AgCd2AlSe4 (I-42m) | TPSSh | computed smallest direct gap 1.607 eV
HgZn₂CdS₄ (I4̄), at the lattice parameters of CdZn₂HgSe₄ | r2SCAN | computed smallest direct gap 1.048 eV